## OH-terminated α-cristobalite SiO₂(101) with 4.9 single Si-OH groups per nm², band of the rock of CH3 bonded to Mo (the higher in wavenumber of 2 such; one mode per cell) at the reacting site after the step O-MoCl4* + AlMe3 → O-MoMeCl3* + AlMe2Cl (earlier: MoCl5 binds at O-H and loses Cl as HCl), 1.6 nm² cell
r2SCAN+rVV10 results
remark: not checked against measurements; the product may have lower forms
IR intensity per cell with the field normal to the surface: 0.1 km/mol

## otherwise hydrogen-terminated Si(110) surface, band of the symmetric Ge-H stretch of GeH3 bonded to Ge (one mode per cell) at the reacting site after the step GeH4(g) → GeH3* + H* (at two bonded surface atoms (bare Ge and bare Ge)), 1.3 nm² cell
DFT (PBEsol) results
remark: not checked against measurements; the product may have lower forms
IR intensity per cell with the field normal to the surface: 37 km/mol

## a-InGaZnO₄ with 6.9 surface OH sites per nm², band of the O-H stretch of hydrogen-bonded OH bonded to Ga and In (one mode per cell) at the reacting site after the step O-MoO2Cl* + H2O → O-MoO2(OH)* + HCl (earlier: MoO2Cl2 binds at O-H and loses Cl as HCl), 1.2 nm² cell
rev-vdW-DF2 results
remark: not checked against measurements; one small patch, and a learned potential made the glass; the product may have lower forms
IR intensity per cell with the field normal to the surface: 41 km/mol

## (0001) surface of β-Si₃N₄ bearing 6.0 NH₂ and 6.0 NH per square nanometer, band of the wag of NH2 bonded to Hf and Si (the 4th highest in wavenumber of 4 such; one mode per cell) at the reacting site after the step N-H* + HfBr4 → N-HfBr3* + HBr, 1.5 nm² cell
DFT (PBEsol) results
remark: not checked against measurements; the product may have lower forms; less sure, as it couples to atoms that were held
IR intensity per cell with the field normal to the surface: 16 km/mol